Calculated properties

[MACE-MPA-0 (machine-learned potential)] Hf2S3Se, neutral hafnium vacancy (V_Hf) (next to 5 S and 1 Se) in a sheet, 36-atom supercell, referenced to the pure elements: formation energy E_f = 6.93 eV
[GGA-PBE] WTaS3Se in P3m1, No. 156, neutral antisite sulfur on the tungsten sublattice (S_W), 24-atom supercell, referenced to the pure elements (remark: doubtful: it includes the strain energy of another functional's geometry): formation energy E_f = 5.38 eV
[GGA-PBE] PtCuSn2 in P-6m2, No. 187, neutral copper vacancy (V_Cu), 32-atom supercell, referenced to the pure elements (remark: doubtful: it includes the strain energy of another functional's geometry): formation energy E_f = 0.26 eV
[MEAM (force field)] iridium (Ir), neutral iridium vacancy (V_Ir), 27-atom supercell, referenced to the pure elements: formation energy E_f = 3.50 eV; vs experimental value: Ir (Fm-3m): vacancy formation energy 1.97 eV